DFT results

Q: What does scalar-relativistic LDA give for the titanium–cadmium neutral-atom pair in isolation (lowest state found, E(AB) − E(A) − E(B)) (remark: not checked against measurements)?
A: The energy relative to the separated atoms at R = 0.7 Å is 567.7 eV, the energy relative to the separated atoms at R = 0.8 Å is 336.8 eV, the energy relative to the separated atoms at R = 0.9 Å is 209.8 eV, the energy relative to the separated atoms at R = 1 Å is 135.1 eV, the energy relative to the separated atoms at R = 1.1 Å is 88.70 eV and the energy relative to the separated atoms at R = 1.2 Å is 58.80 eV.